## 4H-ZnS, +1.6% (10-10) biaxial strain
DFT-PBE results
calculated bandgap energy: 2.08 eV
lab value: unstrained ZnS (4H, P63mc): band gap 3.85 eV

## InGaPAs (space group Pc), P1-ordered, unlike-pair fraction 50%
HSE06@PBE results
calculated bandgap energy: 0.93 eV

## SnSi3Ge4 (space group Cm)
GFN1-xTB (tight binding) results
remark: doubtful: the gap is so narrow that the bands may be crossed or inverted
calculated bandgap energy: 0.07 eV

## Nb6WC2O5 (space group P3m1), in the unit cell of Nb6WC2N5
revTPSS results
calculated bandgap energy: 0.00 eV